Simulation summary

| Compound | Symmetry | Method | Tellurium electric field gradient (V_zz) [×10²¹ V/m²] | Quadrupole asymmetry parameter for tellurium |
|---|---|---|---|---|
| Pd2RhTe6 | P-31m | r²SCAN+rVV10 | -13.1 | 0.97 |